Co3 Sn7 (Im-3m) / r2SCAN / reflectance trough wavelength: 460 nm / reflectivity at the bottom of the spectral dip: 55 %
Sn3 Sr2 (Immm) / r2SCAN / reflectivity for light of wavelength 450 nm: 51 % / reflectivity for light of wavelength 550 nm: 49 % / reflectivity for light of wavelength 633 nm: 46 % / reflectivity for light of wavelength 650 nm: 46 %
Ag2 Al1 Fe1 O4 (P-3m1) / r2SCAN+U / modulus of the aluminum nuclear quadrupole coupling e²Qq/h: 4.96 MHz / highest ν_NQR(Al): 1.49 MHz
CsAm2Cl8 (C2/m) / r2SCAN+rVV10 / bulk resistivity times mean free path along the axis where the product is largest: 182 ×10⁻¹⁶ Ω m² / transport spin polarization: 100 %
Sc1 Zr3 (P63/mmc) / r2SCAN / mean Bader charge on scandium atoms: 1.18 e / mean Bader charge on zirconium atoms: -0.39 e
Li2 S3 Sn2 (C2/m), Sn-119 Moessbauer spectrometry / r2SCAN / tin isomer shift referenced to SnO2 or CaSnO3: 3.52 mm/s / quadrupole splitting ΔEQ of Sn: 1.27 mm/s / electric field gradient (EFG) Vzz at tin nuclei: -15.3 ×10²¹ V/m² / ηQ(Sn): 0.00
Al7 La2 Rh1 (P-4m2) / r2SCAN / plasma frequency: 2.77 eV / RMS Fermi velocity: 4.25 ×10⁵ m/s / figure of merit ρ0λ: 29.1 ×10⁻¹⁶ Ω m² / lowest plasma frequency ωp: 1.99 eV / maximum plasma energy ħω_p: 3.09 eV / ρ × λ (best axis): 23.6 ×10⁻¹⁶ Ω m²
Ga5 La2 Pt1 (Cmcm) / r2SCAN / ε″ (interband, 0.5 eV): 42 / ε″ (interband, 0.75 eV): 38 / ε″ (interband, 1 eV): 34 / ε″ (interband, 1.25 eV): 32 / ε″ (interband, 1.5 eV): 33 / ε″ (interband, 2 eV): 28